In₄Al₂P₃As₃ (P3m1), neutral As_In (site 4 of 4), simulation box of 48 atoms by LDA → theoretical gap between filled and empty levels 0.025 eV
In2Al3P5 (R3m) by PBEsol → theoretical band gap 1.01 eV